Simulation summary

## Ag2Ga4Al3 (space group P-1)
r²SCAN results
plasma frequency: 6.59 eV
Fermi-surface rms average of vF: 9.75 ×10⁵ m/s
product of electrical resistivity ρ and carrier mean free path λ: 12.0 ×10⁻¹⁶ Ω m²
min. plasma freq.: 6.15 eV
Drude plasma energy (maximum over directions): 7.35 eV
resistivity scaling figure of merit ρλ for the best axis: 10.0 ×10⁻¹⁶ Ω m²

## La₃Au₂Zn₂Ge₄ (space group Immm)
r²SCAN results
average Bader volume of La: 22.6 Å³
average Bader volume of Au: 26.7 Å³
average Bader volume of Zn: 16.0 Å³
average Bader volume of Ge: 22.3 Å³